DFT results

Q: What does optB88-vdW give for cubic HgPt<sub>3</sub> (Pm-3m, cubic)?
A: The ΔE<sub>f</sub> is -0.10 eV atom⁻¹.

Task: estimate the revPBE result for cubic Cs<sub>2</sub>F<sub>6</sub>Mn (Fm-3m, cubic) (remark: doubtful: it includes the strain energy of another functional's geometry).
Answer: ΔE<sub>f</sub> -2.58 eV atom⁻¹

Q: What does optB88-vdW give for tetragonal Al<sub>5</sub>Cu<sub>2</sub>NbRh<sub>5</sub>Ti (P4mm, tetragonal) (remark: doubtful: it includes the strain energy of another functional's geometry)?
A: The ΔE<sub>f</sub> is -0.71 eV atom⁻¹.

Q: What does SevenNet-l3i5 (machine-learned potential) give for rhombohedral NiSi<sub>4</sub>Ti (R-3m, rhombohedral)?
A: The ΔE<sub>f</sub> is -0.36 eV atom⁻¹.

Q: What does PW91+SOC give for a two-dimensional structure of ordered Mo<sub>0.75</sub>W<sub>0.25</sub>Se<sub>0.5</sub>Te<sub>1.5</sub> (remark: doubtful: it includes the strain energy of another functional's geometry)?
A: The ΔE<sub>f</sub> is -0.24 eV atom⁻¹.

Task: estimate the DFT (LDA) result for a two-dimensional structure of rhombohedral GeSb<sub>2</sub>SeTe<sub>3</sub> (R3m, rhombohedral) (1 layer).
Answer: ΔE<sub>f</sub> -0.11 eV atom⁻¹

Q: What does DFT-PBE give for trigonal As<sub>2</sub>In<sub>3</sub>N (P3m1, trigonal) (remark: doubtful: it includes the strain energy of another functional's geometry)?
A: The ΔE<sub>f</sub> is 0.09 eV atom⁻¹.

Q: What does PBE+D3(BJ) give for a two-dimensional structure of AsP<sub>2</sub>Si<sub>3</sub> (remark: doubtful: it includes the strain energy of another functional's geometry)?
A: The ΔE<sub>f</sub> is -0.04 eV atom⁻¹.

Task: estimate the DFT-PBEsol result for Si3GeAs4O2 (P1).
Answer: ΔE<sub>f</sub> -0.62 eV atom⁻¹

Task: estimate the DFT-PBEsol result for monoclinic GeHfN<sub>8</sub>Si<sub>2</sub>Sn<sub>2</sub> (Pm, monoclinic) (remark: doubtful).
Answer: ΔE<sub>f</sub> -0.56 eV atom⁻¹

Q: What does DFT (LDA) give for Ti2CO (R-3m)?
A: The ΔE<sub>f</sub> is -2.04 eV atom⁻¹.

Task: estimate the DFT-PBE result for Ni2SiGe (Pmc21).
Answer: ΔE<sub>f</sub> -0.37 eV atom⁻¹

Q: What does DFT-PBE give for tetragonal As<sub>2</sub>CuSn (I-42d, tetragonal)?
A: The ΔE<sub>f</sub> is -0.01 eV atom⁻¹.

Task: estimate the DFT-PBE result for rhombohedral Co<sub>3</sub>Ni<sub>2</sub>Pt<sub>3</sub> (R3m, rhombohedral).
Answer: ΔE<sub>f</sub> 0.03 eV atom⁻¹

Task: estimate the optB88-vdW result for orthorhombic CoRh (Pmmn, orthorhombic) (remark: doubtful: it includes the strain energy of another functional's geometry).
Answer: ΔE<sub>f</sub> 0.12 eV atom⁻¹

Task: estimate the DFT (r2SCAN) result for LaLuO3 (P3m1) (remark: doubtful: it includes the strain energy of another functional's geometry).
Answer: ΔE<sub>f</sub> -3.81 eV atom⁻¹

Q: What does DFT-PBEsol give for monoclinic ordered Hf<sub>0.5</sub>Ti<sub>0.5</sub>GaAs (C2, monoclinic)?
A: The ΔE<sub>f</sub> is -0.59 eV atom⁻¹.

Task: estimate the DFT-PBEsol result for monoclinic Au<sub>5</sub>CuSn<sub>6</sub> (C2/m, monoclinic).
Answer: ΔE<sub>f</sub> -0.19 eV atom⁻¹

Task: estimate the PBE+D3(BJ) result for a sheet of Janus SnSSe (P3m1) (1 layer).
Answer: ΔE<sub>f</sub> -0.35 eV atom⁻¹

Q: What does MACE-MPA-0 (machine-learned potential) give for TaP4 (P4/mmm)?
A: The ΔE<sub>f</sub> is -0.29 eV atom⁻¹.

Q: What does DFT-PBEsol give for monoclinic CdMg<sub>2</sub>O<sub>3</sub>SZn (Pm, monoclinic)?
A: The ΔE<sub>f</sub> is -1.72 eV atom⁻¹.

Q: What does DFT-PBEsol give for rhombohedral GaO<sub>3</sub>Y (R-3c, rhombohedral)?
A: The ΔE<sub>f</sub> is -2.79 eV atom⁻¹.

Q: What does DFT-PBEsol give for cubic ordered ZnSe<sub>0.25</sub>S<sub>0.75</sub> (P-43m, cubic)?
A: The ΔE<sub>f</sub> is -0.77 eV atom⁻¹.

Q: What does vdW-DF-cx give for rhombohedral RhTi (R-3m, rhombohedral) (remark: doubtful: it includes the strain energy of another functional's geometry)?
A: The ΔE<sub>f</sub> is -0.48 eV atom⁻¹.
When RhTi (phase not stated) is measured, the formation enthalpy is -143 kJ/mol (calorimetry at 1400 K, high-temperature mixing calorimetry).

Q: What does MACE-MPA-0 (machine-learned potential) give for YSc2AlN4 (R3m)?
A: The ΔE<sub>f</sub> is -1.62 eV atom⁻¹.

Task: estimate the MACE-MPA-0 (machine-learned potential) result for YAlO3 (Pnma).
Answer: ΔE<sub>f</sub> -3.46 eV atom⁻¹
In the lab, YAlO3 (Pnma) shows a formation enthalpy of -1813.4 kJ/mol (perovskite, 298 K).

Task: estimate the rev-vdW-DF2 result for a two-dimensional structure of rhombohedral GeSb<sub>2</sub>Se<sub>2</sub>Te<sub>2</sub> (R3m, rhombohedral) (1 layer).
Answer: ΔE<sub>f</sub> -0.11 eV atom⁻¹

Q: What does DFT (LDA) give for As2S3 (P21/c) (remark: doubtful: it includes the strain energy of another functional's geometry)?
A: The ΔE<sub>f</sub> is -0.21 eV atom⁻¹.
As measured, it has a formation enthalpy of -96.2 kJ/mol (orpiment, 298.15 K).

Q: What does DFT (LDA) give for rhombohedral Sb<sub>2</sub>SeTe<sub>2</sub> (R-3m, rhombohedral)?
A: The ΔE<sub>f</sub> is -0.16 eV atom⁻¹.

Task: estimate the SevenNet-0 (machine-learned potential) result for TiSnO4 (I-4m2).
Answer: ΔE<sub>f</sub> -2.31 eV atom⁻¹

Task: estimate the rev-vdW-DF2 result for trigonal MoSeTe (P3m1, trigonal).
Answer: ΔE<sub>f</sub> -0.44 eV atom⁻¹

Task: estimate the DFT (LDA) result for SnPtS4 (C2/m) (remark: doubtful: it includes the strain energy of another functional's geometry).
Answer: ΔE<sub>f</sub> -0.55 eV atom⁻¹